Calculated properties

When orthorhombic Sc3BiO4Se2 (No. 38) is calculated with HSE06 (remark: doubtful: it includes the strain energy of another functional's geometry), the mixing enthalpy with respect to I4/mmm Bi2O2Se and I4/mmm Sc2O2Se is 33.56 meV/atom.